When Cu1 Fe1 (#123) is calculated with GGA-PBE (remark: doubtful: it includes the strain energy of another functional's geometry), the mixing energy relative to Fe and Cu in the Fm3̄m structure is 72.20 meV atom⁻¹.